Computed values

Compound; Symmetry; System; Method; Remark; Result
monoclinic YLiO2; -; -; PBE; doubtful; hole eff. mass (directional harmonic avg.) 1.453 m_0
ilmenite-type MgGeO3; R-3; -; PBE; doubtful; hole eff. mass (directional harmonic avg.) 2.077 m_0
monoclinic SnGe2O6; C2; -; PBEsol; doubtful; hole eff. mass (directional harmonic avg.) 5.399 m_0
ZnSiN2; P3m1; -; GLLB-SC; -; hole eff. mass (directional harmonic avg.) 1.125 m_0
trigonal AlBP2; P3m1; +2% biaxial strain parallel to (0001); r2SCAN; -; "hole eff. mass (directional harmonic avg.) 0.417 m_0; E_strain 9.226 meV per atom; mean in-plane stress σ∥ (positive = tensile) 4.559 GPa"
hexagonal AlGaIn2O6; P-6m2; -; LDA; -; hole eff. mass (directional harmonic avg.) 1.808 m_0
zinc-blende AlP; -; -0.8% biaxial strain parallel to (001); LDA; -; hole eff. mass (directional harmonic avg.) 0.359 m_0
rhombohedral V3MnLi2O8; R3m; uniaxially strained by -1.5% along [0001]; PBE; doubtful: the gap is so narrow that the bands may be inverted; hole eff. mass (directional harmonic avg.) 1.951 m_0
Rb2Au2I5Cl; Cm; -; LDA; doubtful; hole eff. mass (directional harmonic avg.) 0.367 m_0
trigonal AlInN2; P3m1; -; PW91; -; hole eff. mass (directional harmonic avg.) 0.503 m_0
monoclinic Sn2GeSiO8; C2; -1.5% (001) biaxial strain, out-of-plane dimension fixed; PBEsol; doubtful; hole eff. mass (directional harmonic avg.) 5.958 m_0
tetragonal AlIn7P8; P-42m; -; PBEsol; -; hole eff. mass (directional harmonic avg.) 0.152 m_0